Calculated properties

r²SCAN molecular dynamics predicts that the recoil ejection of SiF2 from the surface of Si0.5Ge0.5(100) (2×1), H-capped on every dimer atom, with 4.9 nm⁻² of the H exchanged for F (single trajectory, recoil energy 5.502 eV, whole SiF2 group kicked along the outward surface normal, 2 Si–Si bonds to the surface, group's Si atom 3.01 Å below the topmost atom, 1.22 nm² cell, 0 K) has a kinetic energy of the SiF2 along the normal (at 13.3 fs) of 4.68 eV, a kinetic energy of the SiF2 along the normal (at 28.3 fs) of 3.05 eV, a kinetic energy of the SiF2 along the normal (at 47.8 fs) of 1.42 eV, a kinetic energy of the SiF2 along the normal (at 89.8 fs) of 0.09 eV, a kinetic energy of the SiF2 along the normal (at 269.8 fs) of 0.06 eV and a kinetic energy of the SiF2 along the normal (at 383.8 fs) of 0.07 eV.